DFT results

Crystal  Space group  System  Method  Defect's formation energy in mid-gap, under the growth that favours it [eV]
AgAl5S8  F-43m, No. 216  point defect H_i  the study of a defect (r2SCAN, against HSE06's band edges)  1.98